Simulation summary

When tetragonal GaRu2B2 (space group I4/mmm) is calculated with DFT (r2SCAN), the perceptual lightness L* is 72, the color coordinate a* is -5, the CIELAB yellow-blue coordinate b* is -2 and the chroma C* is 6. When monoclinic Y3LuS4 (space group C2/m) is calculated with DFT (r2SCAN), the perceptual lightness L* is 91, the color coordinate a* is -4, the CIELAB yellow-blue coordinate b* is 28 and the chroma C* is 29. We ran DFT (r2SCAN) on tetragonal Al2ZnPt2 (space group P4/mbm) and found that its perceptual lightness L* is 82, its color coordinate a* is 0.00, its CIELAB yellow-blue coordinate b* is -2 and its chroma C* is 2. When monoclinic Ti2SbS6 (space group C2/m) is calculated with r²SCAN+rVV10, the perceptual lightness L* is 61, the color coordinate a* is 3, the CIELAB yellow-blue coordinate b* is 5 and the chroma C* is 6. When rhombohedral Ir4Zr3Mg (space group R-3m) is calculated with DFT (r2SCAN), the perceptual lightness L* is 70, the color coordinate a* is 7, the CIELAB yellow-blue coordinate b* is -3 and the chroma C* is 8. We ran DFT (r2SCAN) on Ac2PtZn3 (space group Pmm2) and found that its perceptual lightness L* is 86, its color coordinate a* is -5, its CIELAB yellow-blue coordinate b* is 24 and its chroma C* is 24. When monoclinic ZnAu3Mg (space group P21/m) is calculated with DFT (r2SCAN), the perceptual lightness L* is 91, the color coordinate a* is -1, the CIELAB yellow-blue coordinate b* is 10 and the chroma C* is 10. When tetragonal In12ScY3 (space group P4/mmm) is calculated with DFT (r2SCAN), the perceptual lightness L* is 88, the color coordinate a* is 0.00, the CIELAB yellow-blue coordinate b* is 4 and the chroma C* is 4. When trigonal OsFeSrO6 (space group P312) is calculated with r²SCAN+U, the perceptual lightness L* is 55, the color coordinate a* is 0.00, the CIELAB yellow-blue coordinate b* is -8 and the chroma C* is 8. We ran DFT (r2SCAN) on tetragonal Ga4Pd3IrLa2 (space group P-4m2) and found that its perceptual lightness L* is 80, its color coordinate a* is -3, its CIELAB yellow-blue coordinate b* is 9 and its chroma C* is 10. We ran DFT (r2SCAN) on orthorhombic Y2Si3 (space group Cmcm) and found that its perceptual lightness L* is 80, its color coordinate a* is -1, its CIELAB yellow-blue coordinate b* is 9 and its chroma C* is 9. When tetragonal ZnPt6Pd2 (space group P42/mnm) is calculated with DFT (r2SCAN), the perceptual lightness L* is 88, the color coordinate a* is 1, the CIELAB yellow-blue coordinate b* is 5 and the chroma C* is 5. We ran DFT (r2SCAN) on orthorhombic Al3Cu2NiTiHf2 (space group Amm2) and found that its perceptual lightness L* is 78, its color coordinate a* is 0.00, its CIELAB yellow-blue coordinate b* is 3 and its chroma C* is 3. We ran DFT (r2SCAN) on rhombohedral Ga2AgCu (space group R3m) and found that its perceptual lightness L* is 90, its color coordinate a* is 0.00, its CIELAB yellow-blue coordinate b* is 1 and its chroma C* is 1. We ran DFT (r2SCAN) on orthorhombic Ir3HfSc2Ge3 (space group Amm2) and found that its perceptual lightness L* is 73, its color coordinate a* is 5, its CIELAB yellow-blue coordinate b* is 2 and its chroma C* is 6. When orthorhombic PtIrHf (space group Cmcm) is calculated with DFT (r2SCAN), the perceptual lightness L* is 75, the color coordinate a* is 2, the CIELAB yellow-blue coordinate b* is -2 and the chroma C* is 3.